First-principles data

crystal; space group; method; formation energy [eV/atom]; measured
LaRu2As2; I4/mmm; r²SCAN; -0.87; -
Fe3Co2NiSi2; R3m, rhombohedral; r²SCAN; -0.35; -
double perovskite Sr2AlSbO6; -; HSE; -2.59; -
tin dioxide (SnO2); P42/mcm, tetragonal; r2SCAN+rVV10; -1.20; SnO2 (tetragonal, P42/mnm): formation enthalpy = -580.7 kJ/mol (298 K)